Calculated properties

With ωB97M-V//ωB97X-D3(BJ), we obtain for dissociative ionization of gaseous WOCl$_{4}$(AsH$_{3}$) into WCl$_{4}$(AsH$_{3}$) + O⁺ + 2 e⁻ by electron impact (remark: not checked against measurements) a thermodynamic threshold (T = 0 K) of 19.31 eV.
With HSE, we obtain for a N–vacancy defect pair (N$_{\mathrm{O}}$–v$_{\mathrm{In}}$) in ZnGaInO$_{4}$ in P2/m (Ga and Zn ordered in rows, charge 0, spin 1, on the In site with 6 O at a mean 2.19 Å and the O site with 1 Ga and 3 In at a mean 2.15 Å, about C1 symmetry, nucleus: In with 5 O at 2.10 to 2.24 Å and 1 N at 2.36 Å, 2.36 Å from the atom with the most spin) (remark: the isotropic part lacks core polarization) a smallest-magnitude principal component of the indium-115 hyperfine interaction of 137 MHz, a principal ¹¹⁵In hyperfine coupling constant of intermediate magnitude of 137 MHz and a largest-magnitude principal value of the ¹¹⁵In hyperfine tensor of 177 MHz.